Calculated properties

Crystal  Space group  Method  Surface energy [J/m²]
Ge₃MgO₉Ti(24̄1) surface  P1̄, No. 2  DFT (r2SCAN)  1.16